A neutral O interstitial in ScZr2InN (P4/mmm) (30-atom cell, from the pure elements) was studied in HSE06 (remark: doubtful: it includes the strain energy of another functional's geometry), where its formation enthalpy equals -3.92 eV. Within PBEsol, a neutral S interstitial in Zn7S6Se (Cm) (28-atom cell, from the pure elements) is found to have a formation enthalpy of 2.08 eV.